First-principles data

r2SCAN+rVV10 run on amorphous SiO2 with 4.1 OH per nm², reaction acetone → C3H6O* (in which the surface's O-Si bond parts), 1.45 nm² cell (remark: one patch of a glass that a learned potential made; the slab has a lower form) finished: atoms-in-molecules (AIM) charge of the reacting Si atom at the transition state = 3.34 e, atoms-in-molecules (AIM) charge of the reacting C atom at the transition state = 0.87 e
r2SCAN+rVV10 run on amorphous Si3N4 with 4.3 NH2 and 4.3 NH per nm², reaction [C5H7O2]* + MoO2Br2 → Br* + [C5H7O2]MoO2Br at a full inhibitor layer of acetylacetone (enol) (bound by Hacac + NH2* → C5H7O2* + NH3; 3.4 per nm²), less one molecule per cell,, 1.16 nm² cell (remark: one patch of a glass that a learned potential made; the slab has a lower form) finished: atoms-in-molecules (AIM) charge of the reacting Si atom at the transition state = 3.10 e, atoms-in-molecules (AIM) charge of the reacting O atom at the transition state = -1.29 e, atoms-in-molecules (AIM) charge of the reacting Mo atom at the transition state = 2.47 e, atoms-in-molecules (AIM) charge of the reacting Br atom at the transition state = -0.55 e
r2SCAN+rVV10 run on H-passivated 4H-SiC(0001) with one H atom per top-layer Si, reaction Si-H* + MoO2Cl2 → Si-MoO2Cl* + HCl, 0.98 nm² cell (remark: on the hexagonally stacked one of this polytype's two terraces) finished: atoms-in-molecules (AIM) charge of the reacting Si atom at the transition state = 2.09 e, atoms-in-molecules (AIM) charge of the reacting H atom at the transition state = 0.20 e, atoms-in-molecules (AIM) charge of the reacting Mo atom at the transition state = 2.17 e, atoms-in-molecules (AIM) charge of the reacting Cl atom at the transition state = -0.37 e